Computed values

IrO2 (P42/mnm), Be migration by the vacancy mechanism, on Ir's site, paired with a vacancy of Ir by RPBE on r2SCAN geometries (remark: not checked against measurements; a structure wasn't relaxed in its final electronic state) → solute–vacancy binding enthalpy at 0 K (positive when the pair is bound) 0.02 eV
molybdenum monophosphide (MoP) (P-6m2), vacancy-mediated migration of tungsten, occupying the Mo lattice site, associated with a missing Mo atom by RPBE on r2SCAN geometries (remark: not checked against measurements; a structure wasn't relaxed in its final electronic state) → solute–vacancy binding enthalpy at 0 K (positive when the pair is bound) 0.12 eV